First-principles data

## Li2CdSn3S8 [R-3m], no spin
r²SCAN results
E_f: -0.78 eV atom⁻¹

## Zn3MnS4 (11-21) [P3m1]
r2SCAN+rVV10 results
remark: may be polar
specific surface energy: 0.87 J m-2

## Ho2FeAl3 (02-21) [R-3m]
r2SCAN+rVV10 results
work function Φ: 3.63 eV

## Hf3ZrO [P-1], gap: HSE06
Meep, on r2SCAN results
two-pitch best-focus delta of the mask: 7.9 nm
dense-line contrast of the mask: 94.8 %